DFT-PBEsol gives Zr3Ti3Ga2P [P-62m] a C33 of 209.4 GPa, a C44 of 95.16 GPa, a VRH Poisson's ratio of 0.248, a polycrystalline P-wave velocity of 6.301 km s⁻¹, a transverse sound velocity vt of the polycrystalline aggregate of 3.647 km s⁻¹ and a Debye temperature (elastic) of 465.5 K.
HSEsol gives LiAgF₂ [R3̄m] a theoretical E_gap of 3.3 eV.
SG4 gives AgHg₂GaTe₄ [I4̄2m] an isotropic shear modulus μ (Hill approximation) of 15.27 GPa, a Hill Young's modulus EH of 41.15 GPa, a C11 of 57.71 GPa, a C12 of 38.65 GPa, a C13 of 38.86 GPa and a C33 of 55.87 GPa.
DFT-r2SCAN predicts that SrAl₂C₂ [P3̄m1] has a mean atomic volume of 14 A^3/atom.